1. gaseous HfCl4(SMe2), name: tetrachloro(dimethyl sulfide)hafnium: r2SCAN-D4//ωB97X-D3(BJ) (remark: not checked against measurements) vertical IE 9.52 eV, adiabatic IE 8.76 eV, EA (vertical) 0.42 eV, adiabatic electron affinity E$_{ea}$ 0.81 eV, VDE (anion) 1.55 eV